Simulation summary

- trigonal Rb2PuCl6 (P-3m1, No. 164): PET-OMat-S (machine-learned potential) ΔE_f -2.10 eV/atom
- tetragonal Cs2MoOCl5 (I4mm, No. 107): DFT (r2SCAN) ΔE_f -1.88 eV/atom
- orthorhombic C2N2S3 (Pnma, No. 62): r2SCAN+D3(BJ) ΔE_f 0.36 eV/atom
- CeAg3Sb2 (P-3m1): hybrid DFT (HSE06) (remark: doubtful: it includes the strain energy of another functional's geometry) ΔE_f -0.63 eV/atom
- tetragonal IrCoSi (P4/nmm, No. 129): RPA@r2SCAN ΔE_f -0.31 eV/atom
- rhombohedral Zr4N3 (R3m, No. 160): DFT (LDA) (remark: doubtful: it includes the strain energy of another functional's geometry) ΔE_f -1.85 eV/atom
- SiSe2 (P63/mmc): BEEF-vdW (remark: doubtful: it relaxed to a cell whose proportions differ from the given one's by over 8%) ΔE_f 0.11 eV/atom [observed: SiSe2 (phase not stated): formation enthalpy -177.6 kJ/mol (single crystal, 298.15 K, fluorine combustion calorimetry)]
- tetragonal CuTl5 (P4/mmm, No. 123): hybrid DFT (HSE06) (remark: doubtful: it includes the strain energy of another functional's geometry) ΔE_f 0.10 eV/atom
- tetragonal Na2Sc2As2O (I4/mmm, No. 139): hybrid DFT (HSE06) (remark: doubtful: it includes the strain energy of another functional's geometry) ΔE_f -1.66 eV/atom
- cubic AlYAu2 (Fm-3m, No. 225): DFT (PBEsol) ΔE_f -0.74 eV/atom
- NaFeSb2O6 (R3): DFT (r2SCAN) (remark: not the ground state) ΔE_f -1.60 eV/atom
- tetragonal HfCr4Al3 (P4/mmm, No. 123): DFT (PBEsol) ΔE_f 0.08 eV/atom
- rhombohedral Sc2Rh4ZnGe (R-3m, No. 166): hybrid DFT (HSE06) ΔE_f -1.12 eV/atom
- triclinic InAl4AsPSb3 (P1, No. 1), 80% unlike-species pairs, P1 ordering: MS1 ΔE_f -0.33 eV/atom
- cubic NbO2 (Pa-3, No. 205): SOGGA11 ΔE_f -1.97 eV/atom [observed: NbO2 (I41/a): formation enthalpy -790 kJ/mol]
- monoclinic In4PAsBiSb (Pm, No. 6): DFT (PBEsol) ΔE_f -0.05 eV/atom